Ge1 Ru1 (P6/mmm), fixed FeGe cell; PBEsol+DMFT; maximum dynamically screened moment of a d shell in the paramagnetic state: 0.271 μ_B; largest instantaneous d-electron local moment: 1.478 μ_B; quasiparticle mass enhancement factor m*/m$_{b}$: 1.292
SrCuF4 (Cmcm); PBEsol+DMFT; maximum dynamically screened moment of a d shell in the paramagnetic state: 0.956 μ_B; largest instantaneous d-electron local moment: 0.979 μ_B
TiOsFeAl (F-43m), +2.4% biaxial strain in the (001) plane; PBEsol+DMFT; maximum dynamically screened moment of a d shell in the paramagnetic state: 0.695 μ_B; largest instantaneous d-electron local moment: 1.860 μ_B; quasiparticle mass enhancement factor m*/m$_{b}$: 1.558
Mo1 S1 Se1 (Cm); PBEsol+DMFT; maximum dynamically screened moment of a d shell in the paramagnetic state: 0.025 μ_B; largest instantaneous d-electron local moment: 1.746 μ_B
Co1 Fe1 Mn1 Pt1 (I$\bar{4}$m2), fixed MnFeCoNi cell; PBEsol+DMFT; maximum dynamically screened moment of a d shell in the paramagnetic state: 1.264 μ_B; largest instantaneous d-electron local moment: 2.356 μ_B; quasiparticle mass enhancement factor m*/m$_{b}$: 2.202
Gd1 Ni1 O2 (R$\bar{3}$m); PBEsol+DMFT; maximum dynamically screened moment of a d shell in the paramagnetic state: 1.030 μ_B; largest instantaneous d-electron local moment: 1.171 μ_B
Al3 Co4 Ge1 (Pmmm), -1% [001] uniaxial strain; PBEsol+DMFT; maximum dynamically screened moment of a d shell in the paramagnetic state: 0.270 μ_B; largest instantaneous d-electron local moment: 1.338 μ_B; quasiparticle mass enhancement factor m*/m$_{b}$: 1.524
Cr2Se3 (P-31c), +3% biaxial strain in the (0001) plane, other dimensions held; PBEsol+DMFT; maximum dynamically screened moment of a d shell in the paramagnetic state: 3.374 μ_B; largest instantaneous d-electron local moment: 3.588 μ_B
FeCo (R-3m); PBEsol+DMFT; maximum dynamically screened moment of a d shell in the paramagnetic state: 1.314 μ_B; largest instantaneous d-electron local moment: 2.180 μ_B; quasiparticle mass enhancement factor m*/m$_{b}$: 2.428
Ni3 Sn1 (I4/mmm); PBEsol+DMFT; maximum dynamically screened moment of a d shell in the paramagnetic state: 0.132 μ_B; largest instantaneous d-electron local moment: 0.979 μ_B; quasiparticle mass enhancement factor m*/m$_{b}$: 1.518
HfTaMo2Ge2 (P4mm); PBEsol+DMFT; maximum dynamically screened moment of a d shell in the paramagnetic state: 0.127 μ_B; largest instantaneous d-electron local moment: 1.727 μ_B; quasiparticle mass enhancement factor m*/m$_{b}$: 1.054
Ag1 Au1 S8 V4 (Cm), P = 3 GPa; PBEsol+DMFT; maximum dynamically screened moment of a d shell in the paramagnetic state: 0.435 μ_B; largest instantaneous d-electron local moment: 1.833 μ_B; quasiparticle mass enhancement factor m*/m$_{b}$: 1.464